DFT results

r²SCAN on r²SCAN+rVV10 geometries run on a-HfO2 (6.7 F/nm²), N atom (bonded to 2 H and C, and to Hf of the surface) of intact adsorbed aniline, surface concentration Γ = 0.84 nm⁻² (remark: one small patch, and a learned potential made the glass; the surface is metastable, as it has a lower form) finished: ground-state Bader charge of N = -1.27 e, Bader atomic charge q(N) in the core-hole final state, hole charge counted = -1.25 e, adsorbate's uptake of Bader electrons in response to core ionisation (overstates the charge transfer) = 0.14